MACE-MPA-0 (machine-learned potential) predicts that ordered Cu3Si0.5Ge0.5 in Pmm2, no. 25 (uniaxial [100] strain of -3%, laterally clamped) has an elastic strain energy of 7.481 meV/atom and a uniaxial stress (tension positive) of -6.820 GPa.

mBEEF gives GeMg2Se4 in Fd-3m, no. 227 (+0.75% (001) biaxial strain) an elastic strain energy of 0.772 meV/atom and a direction-averaged in-plane stress σip (positive for tension) of 0.669 GPa.

GFN1-xTB (tight binding) gives Al2AsGaP2 in I4mm, no. 107 (+0.5% (110) biaxial strain) an elastic strain energy of 0.552 meV/atom and a direction-averaged in-plane stress σip (positive for tension) of 0.920 GPa.

PET-OMat-S (machine-learned potential) gives As2CaCePd2 in Pmma, no. 51 (-2.4% strain applied along the [001] axis) an elastic strain energy of 3.937 meV/atom and a uniaxial stress (tension positive) of -2.507 GPa.

PET-OMat-S+D3(BJ) (machine-learned potential) gives ordered Ta1.5Nb0.5O5 in Cm, no. 8 (+0.8% (001) biaxial strain) an elastic strain energy of 2.622 meV/atom and a direction-averaged in-plane stress σip (positive for tension) of 3.720 GPa.

PET-OMat-S (machine-learned potential) predicts that K6ZnCdH10 in I-42m (+2% biaxial strain in the (001) plane) has an elastic strain energy of 1.171 meV/atom and a direction-averaged in-plane stress σip (positive for tension) of 0.489 GPa.

r2SCAN meta-GGA predicts that Hf2Mn2Si4VZr in Cm, no. 8 (+2.4% strain applied along the [010] axis) has an elastic strain energy of 4.861 meV/atom and a uniaxial stress (tension positive) of 4.198 GPa.

GGA-PBEsol gives delafossite AgAlO2 in R-3m, no. 166 (-1.6% strain applied along the [1-100] axis) an elastic strain energy of 2.502 meV/atom and a uniaxial stress (tension positive) of -4.470 GPa.

PET-OMAD-S (machine-learned potential) gives Y6AsBi3Sb2 in C2 (-1.5% uniaxial strain along [100]) an elastic strain energy of 1.355 meV/atom and a uniaxial stress (tension positive) of -1.005 GPa.

PET-OMAD-S (machine-learned potential) predicts that paraelectric LiO3Ta ([0001]–[1-100] shear strain: +6.75%) has an elastic strain energy of 16.39 meV/atom and a shear stress σs of 7.320 GPa.

r2SCAN meta-GGA predicts that Al4Ge2NiY2 in I4/mmm, no. 139 (-1.2% (110) biaxial strain) has an elastic strain energy of 3.990 meV/atom and a direction-averaged in-plane stress σip (positive for tension) of -2.952 GPa.

PET-OMat-S (machine-learned potential) gives Ge4NiPd2Pt in Pm, no. 6 (+3% strain applied along the [001] axis) an elastic strain energy of 4.069 meV/atom and a uniaxial stress (tension positive) of 2.615 GPa.

CHGNet 0.3.0 (machine-learned potential) predicts that a two-dimensional (2D) nanosheet of ordered GaTe0.25Se0.25S0.5 (uniaxial ε = -0.75% along the shortest lattice translation) has an elastic strain energy of 0.167 meV/atom and a σ2D (uniaxial, tensile positive) of -0.240 N/m.

MACE-MPA-0 (machine-learned potential) predicts that AlNdSi2 in P-3m1, no. 164 (+2.4% biaxial (0001) strain at constant perpendicular cell length) has an elastic strain energy of 12.72 meV/atom and a direction-averaged in-plane stress σip (positive for tension) of 3.902 GPa.

r2SCAN meta-GGA gives pavonite (AgBi3S5) (+3% (100) biaxial strain) an elastic strain energy of 8.244 meV/atom and a direction-averaged in-plane stress σip (positive for tension) of 1.723 GPa.

OFR2 predicts that ordered In0.5Ga0.5As in P3m1, no. 156 (+1.6% (10-10) biaxial strain) has an elastic strain energy of 3.985 meV/atom and a direction-averaged in-plane stress σip (positive for tension) of 1.914 GPa.